When MoWTe₄ (space group #8) is calculated with HSE06@PBE, the calculated lowest direct band-gap energy E_dir is 1.505 eV.
When Al₂GaInO₆ (space group #146) is calculated with PBEsol (remark: doubtful), the directionally averaged hole effective mass (harmonic mean) is 1.666 mₑ.
When a HgCdSSe(11-20) slab (space group #156) (6.4 Å film) is calculated with LDA, the ionization potential (IP) is 6.06 eV.
We ran PBE+D3(BJ) on a wurtzite BP(10-10) slab (11.0 Å film) (remark: doubtful: it includes the strain energy of another functional's geometry) and found that its specific surface energy is 1.92 J m⁻².
We ran MACE-MPA-0 (machine-learned potential) on AlNbTiC (space group #187) and found that its stiffness matrix element C44 is 96.14 GPa, its Poisson's ratio (Hill) is 0.247, its aggregate compressional wave velocity VP is 7.243 km/s, its polycrystalline transverse sound velocity is 4.196 km/s and its Debye temperature (elastic) is 570.4 K.
We ran PET-OMat-S (machine-learned potential) on a neutral Al-on-Ga antisite (AlGa) in AlGa₂PAs₂ (space group #44) (30-atom cell, from the pure elements) and found that its E_form is -0.33 eV.
When WMoGe2Si2 (space group Cmmm) is calculated with BLYP (remark: doubtful: it includes the strain energy of another functional's geometry), the formation energy from the elements is 0.16 eV atom⁻¹.
We ran PBE on Ni3Ga2Sn2 (space group C2/m) and found that its minimum interatomic distance is 2.447 Å.
We ran PBE on a C54 TiSi₂(100) slab (4.8 Å film) and found that its near-Fermi-level density of states (DOS, window half-width ≈ 0.2 eV) is 0.636 states/eV per atom.
When a LiCsBr₂(100) slab (space group #129) (15.7 Å film) is calculated with PBE, the average nearest-neighbor distance ⟨dNN⟩ is 2.819 Å, the separation of the film's two opposite outermost atomic planes is 13.36 Å and the minimum interatomic distance is 2.444 Å.
We ran PBEsol on the (001) surface of B20 NiSi (space group P213) (8.9 Å film) and found that its near-Fermi-level density of states (DOS, window half-width ≈ 0.2 eV) is 0.313 states/eV per atom.
We ran PET-OMat-S+D3(BJ) (machine-learned potential) on a two-dimensional crystal of SnZrS₄ (space group #10) (1 layer) and found that its cleavage energy Ecl is 0.36 J m⁻².